First-principles data

monoclinic IrPtSi2 (space group #11), +0.75% (100) biaxial strain
functional: PBEsol
unit cell dimension a: 5.397 Å
unit-cell edge length b: 3.577 Å
c lattice constant: 6.080 Å
mass per unit volume: 12.55 g/cm3
mean distance to the closest neighbouring atom: 2.414 Å
distance from iridium to the closest atom in its first coordination shell: 2.398 Å